We ran r2SCAN+rVV10 on Rh(100) (Fm-3m)/CoS2(100) (Pa-3) and found that its work of separation W_sep is 2.60 J m⁻², its minimum atom–atom distance between film and substrate is 2.24 Å and its contact potential difference Φ(Rh) − Φ(CoS2) is 0.39 eV.

When CuS2(110) (Pa-3)/HgCdTe2(100) (P-4m2) [zincblende (110)] is calculated with r2SCAN+rVV10 (remark: this method failed a lab check: work of separation), the work of separation W_sep is 0.37 J m⁻².

We ran r2SCAN+rVV10 on Fm-3m SrO(100) on P4mm BaTiO3(100) and found that its work of separation W_sep is 1.16 J m⁻², its minimum atom–atom distance between film and substrate is 1.88 Å and its interfacial dipole shift is -2.61 eV.

We ran r2SCAN+rVV10 on F-43m AlAs(110) on P63/mmc WSe2(0001) and found that its work of separation W_sep is 0.24 J m⁻², its minimum atom–atom distance between film and substrate is 3.47 Å and its interfacial dipole shift is 0.01 eV.

When Sr(111) deposited on molybdenum disilicide-structured WSi2(001) is calculated with r2SCAN+rVV10 (remark: this method failed its lab check), the work of separation W_sep is 2.39 J m⁻², the adhesion work (no more than twice the surface energy of the metal) is 0.86 J m⁻² and the contact angle is 0 degrees.

When Hf(10-10) (P63/mmc)/PtAl(100) (P213) is calculated with r2SCAN+rVV10, the work of separation W_sep is 3.52 J m⁻², the minimum atom–atom distance between film and substrate is 2.58 Å and the contact potential difference Φ(Hf) − Φ(PtAl) is -0.61 eV.

We ran r2SCAN+rVV10 on Sr(111) deposited on antifluorite-structured Li2O(110) (remark: this method failed a lab check: a work of adhesion's change between two substrates) and found that its work of separation W_sep is 0.67 J m⁻² and its adhesion work (no more than twice the surface energy of the metal) is 0.67 J m⁻².

When CoSi2(111) (Fm-3m)/RbHgF3(100) (Pm-3m) is calculated with r2SCAN+rVV10 (remark: this method failed a lab check: work of separation), the work of separation W_sep is 2.77 J m⁻².

When Hf(0001) deposited on fluorite-structured CaF2(110) is calculated with r2SCAN+rVV10 (remark: this method failed a lab check: a work of adhesion's change between two substrates), the work of separation W_sep is 0.89 J m⁻², the adhesion work (no more than twice the surface energy of the metal) is 0.89 J m⁻² and the contact angle is 126 degrees.

We ran r2SCAN+rVV10 on Pt(001) on Ta2O5(100) (B-type pentoxide structure) (remark: this method failed a lab check: a work of adhesion's change between two substrates) and found that its work of separation W_sep is 1.18 J m⁻², its adhesion work (no more than twice the surface energy of the metal) is 1.18 J m⁻² and its contact angle is 122 degrees.

When Sb(0001) (R-3m)/GeTe(11-20) (R3m) is calculated with r2SCAN+rVV10 (remark: this method failed a lab check: work of separation), the work of separation W_sep is 0.34 J m⁻².

When NbAu2(10-11) (P6/mmm)/In2O3(110) (Ia-3) is calculated with r2SCAN+rVV10 (remark: this method failed a lab check: work of separation), the work of separation W_sep is 2.24 J m⁻².

We ran r2SCAN+rVV10 on Al2O3(100) (C2/m)/MgSiAs2(100) (I-42d) and found that its work of separation W_sep is 0.63 J m⁻², its minimum atom–atom distance between film and substrate is 1.80 Å and its interfacial dipole shift is -1.58 eV.

We ran r2SCAN+rVV10 on CuInSe2(110) (I-42d)/Ga2AsP(100) (P-4m2) [zincblende (110)] and found that its ideal work of separation is 1.55 J m⁻², its d_min across the interface is 2.20 Å and its potential step due to the interface dipole is 0.04 eV.

We ran r2SCAN+rVV10 on Pnma YF3(010) on Pnma GeSe(001) and found that its work of separation W_sep is 0.24 J m⁻², its minimum atom–atom distance between film and substrate is 2.79 Å and its interfacial dipole shift is 0.36 eV.

We ran r2SCAN+rVV10 on BaTiO3(100) (Amm2)/Cu2ZnGeSe4(001) (I-42m) and found that its work of separation W_sep is 0.93 J m⁻², its minimum atom–atom distance between film and substrate is 1.91 Å and its interfacial dipole shift is 0.30 eV.

When YSi2(10-11) (P6/mmm)/4H SiC(11-20) is calculated with r2SCAN+rVV10 (remark: this method failed a lab check: work of separation), the work of separation W_sep is 2.09 J m⁻².

When Co(0001) deposited on tugarinovite-structured MoO2(010) is calculated with r2SCAN+rVV10 (remark: this method failed its lab check), the work of separation W_sep is 1.96 J m⁻², the adhesion work (no more than twice the surface energy of the metal) is 1.96 J m⁻² and the contact angle is 103 degrees.

We ran r2SCAN+rVV10 on Mo5Si3(101) (I4/mcm)/MoO2(100) (P42/mnm) and found that its work of separation W_sep is 2.79 J m⁻², its minimum atom–atom distance between film and substrate is 1.86 Å and its contact potential difference Φ(Mo5Si3) − Φ(MoO2) is -1.97 eV.

When InSe(0001) (P-6m2)/CaMg2N2(0001) (P-3m1) is calculated with r2SCAN+rVV10, the work of separation W_sep is 0.41 J m⁻², the minimum atom–atom distance between film and substrate is 2.95 Å and the interfacial dipole shift is 1.12 eV.

When Pnma TiSi(110) on Pm-3m TbMg(100) is calculated with r2SCAN+rVV10, the work of separation W_sep is 2.69 J m⁻², the minimum atom–atom distance between film and substrate is 2.72 Å and the contact potential difference Φ(TiSi) − Φ(TbMg) is 1.24 eV.

When CdSe(110) (F-43m)/NaI(100) (Fm-3m) is calculated with r2SCAN+rVV10, the work of separation W_sep is 0.19 J m⁻², the minimum atom–atom distance between film and substrate is 3.06 Å and the interfacial dipole shift is 0.59 eV.

When Cu(001) on SrVO3(110) (cubic perovskite structure) is calculated with r2SCAN+rVV10, the work of separation W_sep is 1.14 J m⁻², the adhesion work (no more than twice the surface energy of the metal) is 1.14 J m⁻², the contact angle is 116 degrees and the metal–substrate distance is 1.58 Å.

When SiO2(001) (P41212)/Ca2V2O7(100) (P-1) is calculated with r2SCAN+rVV10, the work of separation W_sep is 1.92 J m⁻², the minimum atom–atom distance between film and substrate is 1.65 Å and the interfacial dipole shift is 3.37 eV.

When ScAl3(111) (Pm-3m)/NiSb(10-10) (P63/mmc) is calculated with r2SCAN+rVV10, the work of separation W_sep is 1.48 J m⁻², the minimum atom–atom distance between film and substrate is 2.73 Å and the contact potential difference Φ(ScAl3) − Φ(NiSb) is -0.40 eV.

We ran r2SCAN+rVV10 on Pb(111) deposited on Hf-ended aluminium diboride-structured HfB2(0001) and found that its work of separation W_sep is 2.61 J m⁻², its adhesion work (no more than twice the surface energy of the metal) is 0.93 J m⁻², its contact angle is 0 degrees and its metal–substrate distance is 2.58 Å.

When SiSe2(110) (Ibam)/Cu2CdSnS4(001) (I-42m) is calculated with r2SCAN+rVV10, the work of separation W_sep is 0.24 J m⁻², the minimum atom–atom distance between film and substrate is 2.74 Å and the interfacial dipole shift is -0.88 eV.

We ran r2SCAN+rVV10 on Ta2N(11-2-1) (P-31m)/SrO2(001) (I4/mmm) (remark: this method failed a lab check: work of separation) and found that its work of separation W_sep is 6.33 J m⁻².

When Mo(111) (Im-3m)/GeSe(100) (Pnma) is calculated with r2SCAN+rVV10 (remark: this method failed a lab check: work of separation), the work of separation W_sep is 2.83 J m⁻².

We ran r2SCAN+rVV10 on NdSe(100) (Fm-3m)/FeB(110) (Pnma) and found that its work of separation W_sep is 2.42 J m⁻², its minimum atom–atom distance between film and substrate is 2.57 Å and its contact potential difference Φ(NdSe) − Φ(FeB) is -1.88 eV.

When BeO(11-20) (P63mc)/SrMg2Bi2(10-11) (P-3m1) is calculated with r2SCAN+rVV10, the work of separation W_sep is 0.34 J m⁻², the minimum atom–atom distance between film and substrate is 2.25 Å and the interfacial dipole shift is -0.61 eV.

We ran r2SCAN+rVV10 on Tl(0001) deposited on δ-MoN-structured MoN(0001) and found that its work of separation W_sep is 1.45 J m⁻², its adhesion work (no more than twice the surface energy of the metal) is 0.94 J m⁻², its contact angle is 0 degrees and its metal–substrate distance is 1.88 Å.